Computed values

Q: What does an optimally tuned hybrid (PBE-based, with a spin-orbit correction) give for K2PdBr3F [Amm2]?
A: The calculated E_g^dir − E_g (optimally tuned hybrid) is 0.00 eV.

Q: What does an optimally tuned hybrid (PBE-based, with a spin-orbit correction) give for CuPt-ordered GaAlAs2?
A: The calculated E_g^dir − E_g (optimally tuned hybrid) is 0.00 eV.

Q: What does an optimally tuned hybrid (PBE-based, with a spin-orbit correction) give for K2PtP2 [Cmcm]?
A: The calculated E_g^dir − E_g (optimally tuned hybrid) is 0.08 eV.

Task: estimate the an optimally tuned hybrid (PBE-based, with a spin-orbit correction) result for LiCuNb2O6 [R3].
Answer: calculated E_g^dir − E_g (optimally tuned hybrid) 0.01 eV

Q: What does an optimally tuned hybrid (PBE-based, with a spin-orbit correction) give for Hg3Ge3Si5O17 [P1]?
A: The calculated E_g^dir − E_g (optimally tuned hybrid) is 0.00 eV.

Task: estimate the an optimally tuned hybrid (PBE-based, with a spin-orbit correction) result for HgAl2S4 [I-4].
Answer: calculated E_g^dir − E_g (optimally tuned hybrid) 0.09 eV

Task: estimate the an optimally tuned hybrid (PBE-based, with a spin-orbit correction) result for SbSeI [Pnma].
Answer: calculated E_g^dir − E_g (optimally tuned hybrid) 0.07 eV

Q: What does an optimally tuned hybrid (PBE-based, with a spin-orbit correction) give for LaCd2SbO6 [P4_2/n]?
A: The calculated E_g^dir − E_g (optimally tuned hybrid) is 0.00 eV.

Task: estimate the an optimally tuned hybrid (PBE-based, with a spin-orbit correction) result for TeO3 [R-3c].
Answer: calculated E_g^dir − E_g (optimally tuned hybrid) 0.01 eV

Task: estimate the an optimally tuned hybrid (PBE-based, with a spin-orbit correction) result for chalcopyrite CdGeP2 [I-42d].
Answer: calculated E_g^dir − E_g (optimally tuned hybrid) 0.00 eV

Task: estimate the an optimally tuned hybrid (PBE-based, with a spin-orbit correction) result for K6CdO4 [P6_3mc].
Answer: calculated E_g^dir − E_g (optimally tuned hybrid) 0.01 eV

Task: estimate the an optimally tuned hybrid (PBE-based, with a spin-orbit correction) result for Cs4SnSiP4 [C2].
Answer: calculated E_g^dir − E_g (optimally tuned hybrid) 0.41 eV

Q: What does an optimally tuned hybrid (PBE-based, with a spin-orbit correction) give for Tl3TaSe4 [I-43m]?
A: The calculated E_g^dir − E_g (optimally tuned hybrid) is 0.11 eV.

Task: estimate the an optimally tuned hybrid (PBE-based, with a spin-orbit correction) result for CuSiPS [Pca2_1].
Answer: calculated E_g^dir − E_g (optimally tuned hybrid) 0.39 eV

Task: estimate the an optimally tuned hybrid (PBE-based, with a spin-orbit correction) result for GeSF2 [I-4m2].
Answer: calculated E_g^dir − E_g (optimally tuned hybrid) 0.19 eV

Q: What does an optimally tuned hybrid (PBE-based, with a spin-orbit correction) give for Cs3Na2TaO5 [C2/c]?
A: The calculated E_g^dir − E_g (optimally tuned hybrid) is 0.05 eV.